DFT results

Nb on W's site beside P on S's site in free-standing monolayer 2H-WS2 / HSE (remark: such sites, shapes and spins missed their lab check) / Bader charge of the P atom (charge -2): -0.65 e